| Formula | Symmetry | Case | Theory | Remark | Result |
|---|---|---|---|---|---|
| monoclinic hafnia | P2_1/c | Ca–Ta defect pair (Ca_Hf–Ta_Hf), most favourable atomic arrangement for each defect charge | r2SCAN | the pair may not be bound; the supercell may bias an open shell's anisotropy; not checked against measurements | lowest principal value of the elastic dipole (positive if it expands the crystal) (charge -3, Fermi level at the valence band top) 8.3 eV; middle principal value of the elastic dipole (positive if it expands the crystal) (charge -3, Fermi level at the valence band top) 10.5 eV; highest principal value of the elastic dipole (positive if it expands the crystal) (charge -3, Fermi level at the valence band top) 22.9 eV |
| beta-gallium(III) oxide | - | Be–Ge defect pair (Be_Ga–Ge_Ga), charge +1, spin 1/2, on the Ga site with 4 O at a mean 1.84 Å and the Ga site with 4 O at a mean 1.84 Å, about C1 symmetry, nucleus: O with 1 Be at 1.90 Å and 2 Ga at 2.09 to 2.12 Å, with the most spin | HSE06 | - | net p spin on the atom (in its PAW sphere) 0.724 electrons |
| wurtzite zinc oxide | - | Mg interstitial, +2 charge state, 1 × 10²⁰ defects per cm³, excluding scattering by free carriers, isotropic average | r²SCAN + T-matrix and Boltzmann transport | this method missed its lab check on dopants that give free carriers; the defect's scattering is probably a little low; rough, as an atom is too loosely held to be harmonic | lattice thermal conductivity at 300 K (free paths limited by boundaries to 20 nm) 7.97 W/(m K); lattice thermal conductivity at 300 K (free paths limited by boundaries to 100 nm) 13.4 W/(m K); lattice thermal conductivity at 300 K (free paths limited by boundaries to 1000 nm) 20.3 W/(m K) |
| bare β-Si3N4(0001) | - | reaction Ti(NMe2)3* → Ti(NMe2)2* + NMe2* (further dissociation; following Ti(NMe2)4 → Ti(NMe2)3* + NMe2*; the grafted Ti is bonded to three N of the surface), slab area 1.50 nm² per cell | transition-state theory on RPBE//r²SCAN+rVV10 | not checked against measurements; the saddle may be that of another motion | log10 of the rate constant of crossing the barrier in s⁻¹ (from the start of the path, 100 °C) 4.6; log10 of the rate constant of crossing the barrier in s⁻¹ (from the start of the path, 200 °C) 6.4; log10 of the rate constant of crossing the barrier in s⁻¹ (from the start of the path, 300 °C) 7.5; log10 of the rate constant of crossing the barrier in s⁻¹ (from the start of the path, 400 °C) 8.4 |
| rutile tin dioxide | P4_2/mnm | Fe replacing Sn, total spin moment of 3 μB in the +1 charge state and 4 μB in the 0 charge state | HSE06 | - | transition level above valence band (+1/0) 0.59 eV; transition level below conduction band (+1/0) 2.27 eV |
| intermediate of the gas-phase ligand exchange Ta(N(CH3)2)5 + AlH(CH3)2 → TaH(N(CH3)2)4 + Al(N(CH3)2)(CH3)2 | - | total spin 0, having both the existing and the new bonds | r²SCAN-D4//ωB97X-D3(BJ) | not checked against measurements | enthalpy at 298 K relative to the separated reactants -145.4 kJ/mol |
| intermediate of the gas-phase ligand exchange Ir(EtCp)(cod) + AlH3 → IrH(cod) + AlH2(EtCp) | - | singlet, with both the old and the new bonds; cod: 1,5-cyclooctadiene | ωB97X-D3(BJ) | - | Ir-C distance (bond that the reaction breaks) 2.25 Å; Ir-C Mayer bond order (bond that the reaction breaks) 1.08; Al-H distance (bond that the reaction breaks) 1.86 Å; Al-H Mayer bond order (bond that the reaction breaks) 0.36; Ir-H distance (bond that the reaction forms) 1.68 Å; Ir-H Mayer bond order (bond that the reaction forms) 0.59 |
| β-ZrF4(100) with one extra ZrF4 unit | - | reaction Zr* + 4 F* + H2(g) → ZrHF3(g) + HF(g) at the added Zr atom (originally bonded to 6 F), 1.54 nm^2 surface supercell | r²SCAN+rVV10 | this method missed its lab check on which materials etch | overall reaction energy per atom removed 4.29 eV |
| In-Ga-Zn oxide (amorphous, 1:4:1 metal atomic ratio) | - | O atom (neighbours Ga at 1.91 Å (which has 5 O), Zn at 2.03 Å (5 O), Zn at 2.06 Å (4 O), In at 2.11 Å (6 O)), pristine structure from quench run 7, 1 eV line broadening, absolute energy scale set by the measured peak of ZnO | LAK with a full core hole on r²SCAN geometries | not checked against measurements; a learned potential made the glass | peak cross-section of the O K-edge absorption (the only peak) 1.23 Mb |
| gaseous Hf(NHtBu)(OMe)3⁺ | - | doublet, cation of: (tert-butylamido)trimethoxohafnium | ωB97X-D3(BJ) | - | Hirshfeld charge on the Hf atom 0.91 e; Hirshfeld charge on the tert-butylamido ligand 0.48 e; Hirshfeld charge on each methoxo ligand -0.13 e; Hirshfeld spin population on the Hf atom 0.03; Hirshfeld spin population on the tert-butylamido ligand 0.94; Hirshfeld spin population on each methoxo ligand 0.02 |
| amorphous Ga-Zn oxide (Ga:Zn = 1:2) | - | O atom (bonded to 1 Ga and 3 Zn; 3.49 Å from the defect) at interstitial H (charge +1; as a hydroxyl; nearest metals Zn at 2.4 Å, Zn at 2.5 Å, Zn at 2.6 Å, Zn at 3.2 Å and Zn at 3.2 Å) | r2SCAN | such values missed their lab check; a learned potential made the glass | quadrupole coupling C_Q of ¹⁷O 3.06 MHz; field-gradient asymmetry η 0.49 |
| tausonite (STO) | - | vanadium replacing Ti | HSE06 | this charge state isn't settled | distance from the V atom to its nearest neighbour, O (charge -3) 1.97 Å; displacement of the V atom from the lattice site (charge -3) 0.01 Å |
| amorphous Ga-Zn oxide (Ga:Zn = 1:1) | - | O atom (bonded to 3 Ga; 2.53 Å from the defect) at interstitial H (charge -1; as H on metal; nearest metals Zn at 1.7 Å, Ga at 1.8 Å, Zn at 3.1 Å, Zn at 3.2 Å and Ga at 3.2 Å) | r2SCAN | not checked against measurements; a learned potential made the glass; usually not the lowest form at this charge; without the cell's charged background, about 0.2 eV higher per unit of positive charge; with the core hole its sign may differ | initial-state O 1s binding-energy shift (relative to its element's mean in the defect-free film) -0.20 eV; initial-state O 1s binding-energy shift (relative to the same atom without the defect) -0.49 eV |
| tetragonal germania | - | Al–vacancy defect pair (Al_Ge–Va_O), charge 0, spin 1/2, about C2v symmetry, nucleus: Ge with 6 O at 1.87 to 1.91 Å, 3.42 Å from the atom with the most spin, mean of 4 alike | PBEsol on HSE06 geometries | this charge is never the stable one; the isotropic part lacks core polarization | isotropic ⁷³Ge hyperfine coupling a -17.6 MHz; axial ⁷³Ge hyperfine coupling b (A∥ = a + 2b) -0.27 MHz |
| gas-phase abstraction Sc(Me-amd)3 + CH3 → Sc(CH3NC(CH2)NCH3)(Me-amd)2 + CH4 | - | Me-amd: N,N'-dimethylacetamidinate | transition-state theory with Eckart tunneling on PBE0-D3(BJ)//ωB97X-D3(BJ) | not checked against measurements | log10 of the rate constant in cm³ molecule⁻¹ s⁻¹ (100 °C, high-pressure limit) -16.3; log10 of the rate constant in cm³ molecule⁻¹ s⁻¹ (200 °C, high-pressure limit) -15.8; log10 of the rate constant in cm³ molecule⁻¹ s⁻¹ (300 °C, high-pressure limit) -15.4; log10 of the rate constant in cm³ molecule⁻¹ s⁻¹ (400 °C, high-pressure limit) -15.1 |
| vapor-phase reaction of the acetylacetonate complex Rh(acac) with GeH4 yielding RhH(GeH3)(acac) | - | acac: acetylacetonate | collision theory for hard spheres 5 Å across | not checked against measurements; no saddle was found, and the real rate may be far lower; needs a change of spin, so may be far slower; may be far slower at low pressure | log10 of an upper bound on the rate constant in cm³ molecule⁻¹ s⁻¹ (100 °C, singlet path, high-pressure limit) -9.5; log10 of an upper bound on the rate constant in cm³ molecule⁻¹ s⁻¹ (200 °C, singlet path, high-pressure limit) -9.5; log10 of an upper bound on the rate constant in cm³ molecule⁻¹ s⁻¹ (300 °C, singlet path, high-pressure limit) -9.4; log10 of an upper bound on the rate constant in cm³ molecule⁻¹ s⁻¹ (400 °C, singlet path, high-pressure limit) -9.4 |
| clean Si(111) 2×2 adatom reconstruction | - | band of the Si-H stretch of SiH bonded to three Si (one mode per cell) at the reacting site after the step SiH2Cl2(g) → SiHCl2* + H* (at an adatom and the nearest rest atom (bare Si and bare Si)), supercell cross-section 1.5 nm² | rev-vdW-DF2 | the product may have lower forms | mean length of the stretching bonds 1.506 Å |
| low-cristobalite SiO2 (101) facet terminated by single silanols at 4.9/nm² | - | O atom (in C7H9O3Ru; bonded to 2 O) of the adsorbed product of the step O-Ru(EtCp)* + O3 → O-Ru(EtCpO3)* (earlier: Ru(EtCp)(dmpd) binds at O-H and loses dmpd as Hdmpd; dmpd = 2,4-dimethylpentadienyl), adsorbate coverage of 0.61 per nm² | r²SCAN ΔSCF on r²SCAN+rVV10 geometries | its lab check passed, but had no case like this; the product may have lower forms | initial-state part of the O 1s shift (relative to the substrate's own line) 2.85 eV |
| MFM capacitor at V = 0 (film: Pca21 ZrO2 (001), both electrodes: Mo (110)) | - | 8 cation planes thick, bcc Mo strained to fit the film, abrupt single-domain model, polarization counted from cubic fluorite, with 1/2 O removed for each outermost cation at its top interface, polarized toward the top interface | LDA on r²SCAN+rVV10 geometries | not checked against measurements | out-of-plane electric field in the film (negative if it opposes the polarization) -1.7 MV/cm |
| Ga_Si substitutional defect near the Si3N4/Al0.25Ga0.75N interface, polar-face model | - | 2.8 Å into the amorphous Si3N4 from interface 2, the N face, (000-1), of Al0.25Ga0.75N against Si3N4, at a site bonded to 4 N | r2SCAN | one site in one model; involves a charge at which the stack's own anions bond to each other; not converged with the cell's size; the same calculation in HSE06 missed its lab check | transition level above valence band of Al0.25Ga0.75N (+1/-1) 1.21 eV |
| one Re atom on free-standing monolayer 1H-TaS2 with O in place of one S of the upper face | - | - | RPBE on rev-vdW-DF2 geometries | not checked against measurements | barrier to pass through the sheet from where it lands (from above) 3.05 eV; barrier to pass through the sheet from where it lands (from below) 3.55 eV |
| N3≡Ga• dangling bond near the SiO2/GaN polar-face interfaces | - | 0.7 Å into the GaN from interface 1, the Ga face, (0001), of GaN against SiO2, total charge 0, reaction: Ga• + H2S → Ga-SH + H | r²SCAN+rVV10 | one path at one site in one model; the released atom ends up bonded, not free; not checked against measurements | reaction energy (final less initial state) 0.66 eV |
| amorphous Al2O3 (bare surface) | - | etch step CF4(g) → CF3 (on 1 Al and 1 O) + F (on 1 Al) (CF4 breaking its C-F bond), supercell cross-section 1.11 nm² | r²SCAN+rVV10 | one patch of a glass that a learned potential made | zero-point correction to the activation barrier (from the adsorbed state) -0.03 eV; zero-point correction to the transition-state energy (relative to the separated reactants) -0.01 eV; zero-point correction to the adsorption energy before reaction 0.02 eV; zero-point correction to the reaction energy (from the separated reactants to the product) 0.02 eV |
| In-Ga-Zn oxide (amorphous, 2:1:3 metal atomic ratio) | - | Zn atom (bonded to 3 O and 1 H; to 4 O without the defect; 1.67 Å from the defect) at an O vacancy holding two H (charge +2; as one H on metal and a hydroxyl; the missing O was bonded to 1 Ga and 3 Zn; nearest metals Zn at 1.9 Å, Zn at 2.0 Å, Zn at 2.3 Å, Ga at 3.1 Å and Zn at 3.4 Å) | HSE06 on r²SCAN geometries | such values missed their lab check; a learned potential made the glass | quadrupole coupling C_Q of ⁶⁷Zn 11.8 MHz |
| V_O–H complex near the o-Hf0.5Zr0.5O2(100)/a-SiO2 interface | - | 5.7 angstroms inside the SiO2 (amorphous) from interface 1 | HSE06 | one site in one model; the passivant doesn't stay bonded at the defect; its depth differs with its charge | net spin moment (charge state +2) 1 μB; length of the H atom's shortest bond, to O (charge state +2) 0.959 Å; intrinsic atomic orbital (IAO) charge of the H atom (charge state +2) 0.44 e; largest Hirshfeld spin of one atom, on Si (charge state +2) 0.67 μB |
| Mg diffusion along the coincidence interface of Cu(001) with TiN(001) | - | matched at 13:9 surface cells, rotated by 33.7°, TiN strained by 1.5% and 1.5% | r2SCAN | this method missed its lab check; an idealized interface | activation energy including any defect formation (along [110]) 1.31 eV; activation energy including any defect formation (along [-110]) 1.31 eV; activation energy in the easiest direction minus the bulk's -0.47 eV; activation energy in the easiest direction minus the bulk's, plus the segregation energy -1.18 eV |
| indium gallium oxide (amorphous, 1 In per 5 Ga) | - | O atom (bonded to 2 In and 1 Ga at 1.88 to 2.09 Å), sample 7, generated by quenching, no defect introduced | LAK on r²SCAN geometries | such values missed their lab check; a learned potential made the glass | quadrupole coupling C_Q of ¹⁷O 5.43 MHz |
| clean GaN(10-10) surface | - | S atom (in F3S; bonded to 3 F, and to N of the surface) of reacted SF6 (split into F3S (on N), F (on N) and 2 × F (on Ga)), adsorbate coverage of 1.01 per nm² | PBEsol ΔSCF on r²SCAN+rVV10 geometries | its lab check passed, but had no case like this; other products may be lower; less sure, as electrons probably drifted into a level that the hole pulls down | core-level S 2p3/2 binding energy (from the vacuum level of the adsorbate-free surface, calibrated to one measured line) 172.77 eV |
| the reaction Co(CO)3(NO)* → Co(CO)3* + NO* on Al/Co-terminated CoAl(110) precovered with 17.6 Co per nm² | - | 0.91 nm² cell | harmonic transition-state theory on rev-vdW-DF2 | this method missed its lab check on clean surfaces' barriers; it may split as it lands; no saddle was found on the path; may be too fast, as any rise to the separated fragments isn't counted | log10 of the forward rate constant in s⁻¹ (200 °C) 6.9; log10 of the forward rate constant in s⁻¹ (300 °C) 8.2; log10 of the forward rate constant in s⁻¹ (400 °C) 9.2 |
| reaction SiCl4* → SiCl3* + Cl* on Si-terminated CoSi2(111) precovered with 2.7 Me-amd per nm² | - | 1.49 nm² cell, Me-amd: N,N'-dimethylacetamidinate | harmonic transition-state theory on RPBE//rev-vdW-DF2 | the layer has a lower arrangement that the search missed; the barrier may be too low, as DFT didn't follow the whole path; may be too fast, as any rise to the separated fragments isn't counted | log10 of the forward rate constant in s⁻¹ (200 °C) 0.9; log10 of the forward rate constant in s⁻¹ (300 °C) 3.1; log10 of the forward rate constant in s⁻¹ (400 °C) 4.7; log10 of the reaction probability per collision from the gas (300 °C, if the layer doesn't block it) -11.5 |
| clean Cu2O(111) surface | - | O atom (in C4H10AlO; bonded to C and Al) of reacted AlMe2(OiPr) (split into C4H10AlO (on Cu and O) and CH3 (on O)), adsorbate coverage of 0.81 per nm² | PBEsol ΔSCF on r²SCAN+rVV10 geometries | not checked against measurements; another termination may be more stable; the surface is metastable, as it has a lower form; includes a rearrangement of the slab; other products may be lower | core-level O 1s binding-energy shift (relative to O bonded to C and Al in gaseous AlMe2(OiPr)) -0.71 eV |
| H interstitial in amorphous Sn-Zn-O (Sn:Zn = 1:2) | - | N = 154 atoms, sample 1 | DD-PBE0 + transition-state theory with r²SCAN prefactors | a learned potential made the glass; the activation energy is too high, to judge by measurements on In-Ga-Zn oxides | activation energy of the defect's diffusivity (charge +1, 100 to 400 °C) 1.12 eV; log10 of the diffusivity's Arrhenius prefactor in cm²/s (charge +1, 100 to 400 °C) -3.3 |